HSE06 hybrid DFT run on Sc4AsSe3 (Cmmm, no. 65), +2% isotropic strain within the (001) plane finished: calculated E_gap = 0.00 eV
DFT (PBEsol) run on LaThN2I (P21/m), at 2 GPa finished: calculated E_gap = 1.86 eV
DFT (PBEsol) run on TiMo3B4 (Pmm2, no. 25), keeping the TiNb3B4 lattice finished: calculated E_gap = 0.00 eV
BEEF-vdW run on Ta2W3IrAl2 (P4mm, no. 99) finished: calculated E_gap = 0.00 eV
WC run on CsK2Br3 (Immm, no. 71), at 4 GPa finished: calculated E_gap = 4.56 eV
HSE06 hybrid DFT run on In2AlGaS4 (Cm), +1% biaxial strain in the (010) plane finished: calculated E_gap = 1.68 eV
rMS-RPBEl run on Mo2IrNi (P4/mmm) finished: calculated E_gap = 0.00 eV
DD-r2SCANH run on TiPtO4 (I41md, no. 109) finished: calculated E_gap = 2.13 eV
r2SCAN+D3(BJ) run on SnWMoS6 (Cm, no. 8), -1% [010] uniaxial strain finished: calculated E_gap = 0.49 eV
GW (G0W0@r2SCAN) run on HfRuAl2 (F-43m, no. 216) (remark: doubtful: the gap is so narrow that the bands may be crossed or inverted) finished: calculated E_gap = 0.09 eV
DFT-LDA run on SiSSe (C2/m, no. 12), at 3 GPa finished: calculated E_gap = 1.69 eV
DFT-LDA run on ordered In0.2Al0.8P (R3m, no. 160) finished: calculated E_gap = 0.97 eV